compound  case  functional  remark  minimum principal static relative permittivity  second-largest principal static dielectric constant  highest principal value of the static permittivity tensor
periodic stack of TiO₂ and SnO₂ (001) layers sharing one rutile lattice  7 and 1 cation planes in turn, stress-free, space group Pmna, the ideal rutile cell's axes a ≤ b, single domain at 0 K and fixed strain  r2SCAN+rVV10 with PBEsol's Born charges and ε∞  this method missed its lab check; undoped rutile TiO2 comes out much too soft  197  206  207
anatase-phase TiO₂ in which germanium replaces 4 of the titanium atoms in 8 formula units  one quasi-random cell, stress-free, space group P2221, the ideal anatase cell's axes a ≤ b, single domain at 0 K and fixed strain  DFT-LDA  the same calculation in r2SCAN+rVV10 missed its lab check  14.2  20.8  22.4
rutile TiO₂ codoped with 1 Al_Ti and 1 F_O per 8 f.u.  lowest arrangement found, (001) film at 0% biaxial strain, space group Cm, the ideal rutile cell's axes a ≤ b, single domain at 0 K and fixed strain  r2SCAN+rVV10 with PBEsol's Born charges and ε∞  this method missed its lab check; undoped rutile TiO2 comes out much too soft  70.9  79.6  121
a (100) superlattice of anatase TiO2 and ZrO2  1 and 1 cation planes in turn, stress-free, space group P21/m, the ideal anatase cell's axes, single domain at 0 K and fixed strain  DFT-LDA  the same calculation in r2SCAN+rVV10 missed its lab check  13.5  30.1  38.5
anatase TiO2 with 1 Bi for Ti and 1 F for O in 8 formula units  lowest arrangement found, stress-free, space group P1, the ideal anatase cell's axes a ≤ b, single domain at 0 K and fixed strain  GGA-PBEsol  the same calculation in r2SCAN+rVV10 missed its lab check; functionals give different space groups; the cell is polar, so this may be a frozen ferroelectric's response  28.9  43.9  120
(111) rs-MgO/rs-BeO SL  2 and 1 cation planes in turn, stress-free, space group P1, pseudocubic axes a ≤ b ≤ c, single domain at 0 K and fixed strain  GGA-PBEsol  not checked against measurements; the rock-salt cell is probably only metastable; the rock-salt cell is far from its ideal form; functionals give different space groups; r2SCAN+rVV10 misses the rise in permittivity seen in real (Be,Mg)O films  8.70  9.49  9.95
SrTiO₃–LaAlO₃ perovskite superlattice with (110) orientation  1 and 1 cation planes in turn, stress-free, space group Pmma, pseudocubic axes a ≤ b, single domain at 0 K and fixed strain  DFT-LDA  the same calculation in r2SCAN+rVV10 missed its lab check; its symmetry isn't settled; omits the quantum motion that keeps real SrTiO3 non-polar  24.0  45.1  48.1
perovskite CaTiO3 with 2 Sn for Ti in 8 formula units  one quasi-random cell, stress-free, space group P21, pseudocubic axes a ≤ b ≤ c, single domain at 0 K and fixed strain  GGA-PBEsol  the same calculation in r2SCAN+rVV10 missed its lab check; a very soft mode makes the permittivity uncertain along one axis; functionals disagree over twofold along one direction; r2SCAN+rVV10 overestimates undoped CaTiO3's permittivity  104  109  1210
rutile TiO₂ with 1 Pb_Ti and 1 V_O per 16-f.u. cell  lowest arrangement found, stress-free, space group Cm, the ideal rutile cell's axes a ≤ b, single domain at 0 K and fixed strain  r2SCAN+rVV10 with PBEsol's Born charges and ε∞  this method missed its lab check; the rutile cell is partly reconstructed; the rutile cell can't hold a distortion that may lower it; the cell is polar, so this may be a frozen ferroelectric's response; undoped rutile TiO2 comes out much too soft  61.4  116  237
rutile TiO2 with 3 Ga for Ti and 1 interstitial Ga in 16 formula units  lowest arrangement found, stress-free, space group P1, the ideal rutile cell's axes a ≤ b, single domain at 0 K and fixed strain  GGA-PBEsol  the same calculation in r2SCAN+rVV10 missed its lab check; the rutile cell can't hold a distortion that may lower it; undoped rutile TiO2 comes out much too soft  37.2  52.0  56.1
perovskite CaTiO3  (001) film clamped to the lattice of SrMoO3, space group Pmn21, pseudocubic axes a ≤ b, single domain at 0 K and fixed strain  r2SCAN+rVV10 with PBEsol's Born charges and ε∞  this method missed its lab check; the cell is polar, so this may be a frozen ferroelectric's response; r2SCAN+rVV10 overestimates undoped CaTiO3's permittivity  29.0  39.9  44.6
rutile-type TiO₂ incorporating 1 Be on the Ti sublattice and 1 Be in the interstices per 8 formula units  lowest arrangement found, stress-free, space group P1, the ideal rutile cell's axes a ≤ b, single domain at 0 K and fixed strain  GGA-PBEsol  the same calculation in r2SCAN+rVV10 missed its lab check; the rutile cell is partly reconstructed; a very soft mode makes the permittivity uncertain along one axis; the cell is polar, so this may be a frozen ferroelectric's response; undoped rutile TiO2 comes out much too soft  65.0  79.2  338
rutile TiO2 with 1 Dy for Ti and 1 interstitial H in 8 formula units  lowest arrangement found, stress-free, space group P1, the ideal rutile cell's axes a ≤ b, single domain at 0 K and fixed strain  DFT-LDA  the same calculation in r2SCAN+rVV10 missed its lab check; undoped rutile TiO2 comes out much too soft  33.7  70.5  91.4
rutile TiO₂ codoped with 1 P_Ti and 1 N_O per 8 f.u.  lowest arrangement found, stress-free, space group P1, the ideal rutile cell's axes a ≤ b, single domain at 0 K and fixed strain  r2SCAN+rVV10 with PBEsol's Born charges and ε∞  this method missed its lab check; the cell is polar, so this may be a frozen ferroelectric's response; undoped rutile TiO2 comes out much too soft  50.7  66.4  86.0
anatase-type TiO₂ containing 1 oxygen vacancy and 2 Ti-site Al for every 8 formula units  lowest arrangement found, stress-free, space group P-1, the ideal anatase cell's axes a ≤ b, single domain at 0 K and fixed strain  DFT-LDA  the same calculation in r2SCAN+rVV10 missed its lab check; the anatase cell is partly reconstructed; a lower form of the anatase cell exists; its symmetry isn't settled  14.9  19.2  21.9
vacancy-containing SrHfO₃ perovskite (1 Sr-site and 1 O-site vacancy in 8 formula units)  lowest arrangement found, stress-free, space group Pm, pseudocubic axes a ≤ b ≤ c, single domain at 0 K and fixed strain  GGA-PBEsol  the same calculation in r2SCAN+rVV10 missed its lab check  22.3  26.7  29.5